When an O atom (bonded to 2 In and 1 Zn at 1.97 to 2.06 Å) in amorphous InGaZnO$_4$ with a low mass density of 5.24 g cm⁻³ (pristine, quenched model 2) is calculated with HSE06 on r2SCAN geometries (remark: such values missed their lab check; a learned potential made the glass), the quadrupole coupling C_Q of ¹⁷O is 5.30 MHz.